First-principles data

crystal	symmetry	case	functional	remark	result
product complex of the gas-phase protolysis Ru(EtCp)2 + N2H4 → Ru(NH2NH)(EtCp) + EtCpH	-	singlet; EtCpH: 1-ethylcyclopentadiene	ωB97X-D3(BJ)	-	H–C distance (bond formed in the reaction) 1.10 angstrom; H–C Mayer BO (bond made in the reaction) 0.90
Mo(PhEt)2 adsorbed on Mo(110) precovered with 4.6 CN per nm²	-	1.75 nm² cell, PhEt: ethylbenzene	rev-vdW-DF2	-	net adsorbate charge (Bader partitioning of the electron density) -0.22 e; change in surface work function after adsorption -1.26 eV; highest harmonic vibrational frequency of the adsorbate 3098 cm^-1
wz-Al0.75Sc0.25N:Zn,Si with 8.33% Zn and 8.33% Si as percentages of all cation sites	-	fully relaxed, single Al28Sc12Si4Zn4N48 SQS	r2SCAN+rVV10	this method missed its lab check	k_t^2 13.6 %
polar orthorhombic (Pca21) Hf0.5Zr0.5O2 with Dy on 18.8% of the cation sites and compensating vacancies on 4.69% of the O sites	-	stress-free, one quasi-random Hf13Zr13Dy6O61 cell, single domain, axis 1 the long one and 3 along the polarization as counted from fluorite	DFT-LDA	not checked against measurements; the polar phase is strongly distorted; a more distorted form of the stress-free polar phase is lower; functionals disagree widely	piezoelectric modulus e33 0.12 C/m2
V_O–2H complex near the interface of a-HfO2 on a-InGa3Zn2O8	-	0.1 Å into the a-HfO2 from interface 2	TASK	one site in one model; a metastable level in HSE06; the glass itself may hold the carrier; the passivant doesn't stay bonded at the defect; includes a wider rearrangement of the stack; the same calculation in HSE06 missed its lab check	+3/+2 CTL referenced to the VBM of amorphous InGa3Zn2O8 0.58 eV
substitutional nitrogen impurity (N_O) in an amorphous oxide of In and Zn in the atomic ratio 5:1	-	at the oxygen site whose three bonds to indium measured 2.09, 2.14 and 2.19 Å before defect formation	r²SCAN	a learned potential made the glass; not checked against measurements, and a related check on crystals missed; the RPA puts such levels lower in energy; one site in one model	charge-state transition level (+1/-1) under the CBM -0.20 eV
zircon-type HfSiO4	-	complex of a hydrogen interstitial defect and a hafnium vacancy, charge 0, spin 1/2, about C1 symmetry, nucleus: O with 1 Si at 1.70 Å and 1 Hf at 2.40 Å, with the most spin	HSE	this charge is never the stable one	¹⁷O hyperfine coupling (A_xx + A_yy + A_zz)/3 -40.5 MHz; ¹⁷O anisotropic hfi parameter (A∥ − a)/2 -131 MHz; eQV_zz/h at the ¹⁷O nucleus -14.8 MHz; η_EFG 0.31; atomic spin population (Voronoi partitioning) 0.890 electrons; s-orbital spin population in the atom's PAW sphere 0.012 electrons
gaseous SnH2(AsH3)	-	name: (arsine)dihydridotin	PBE0-D3(BJ)//ωB97X-D3(BJ)	not checked against measurements	vertical IP 7.96 eV; adiabatic ionisation potential (AIP) 7.46 eV; adiabatic electron affinity (AEA) 0.83 eV; vertical photodetachment energy of the anion 1.27 eV
three-Ga-backed N dangling-bond trap near the Al2O3-on-GaN(0001) interface	-	d = 1.3 Å into GaN, interface 2: N-polar GaN(000-1)/Al2O3	r²SCAN	one site in one model; shallow levels aren't counted	stable charge state q at E_F = E_V (GaN) 0.00 e; stable charge state at the CBM of GaN -1 e
reaction Mo((CH3)3CN)(N(CH3)2)* → Mo(N(CH3)2)* + (CH3)3CN* on Si-terminated hexagonal MoSi2(10-11)	-	-	harmonic transition-state theory on RPBE//rev-vdW-DF2	the saddle has no imaginary mode on a rigid slab	log₁₀ of the forward rate constant k_f (s⁻¹) at 200 °C 13.0; log₁₀ of the forward rate constant k_f (s⁻¹) at 300 °C 13.1; log₁₀ of the forward rate constant k_f (s⁻¹) at 400 °C 13.1; base-10 logarithm of the per-site reverse rate constant in s⁻¹ at 300 °C and unit coverages 3.4
Ni3Sn4	C2/m	r2SCAN structure, axes b < c < a	r2SCAN + Boltzmann transport with a constant mean free path	this method missed its lab check; so anisotropic that a polycrystal's value can lie far from the mean	orientationally averaged weak-field ordinary Hall coefficient at 295 K 3.40 ×10⁻¹⁰ m³/C
Al3Sc	Pm-3m	Al on Sc's site at the antiphase boundary on (111), with a shift of 1/2[1-10]	RPBE on rescaled r2SCAN geometries (VASP)	not checked against measurements; the reference site may not be converged	segregation energy at the site closest to the fault plane (negative = bound) -0.650 eV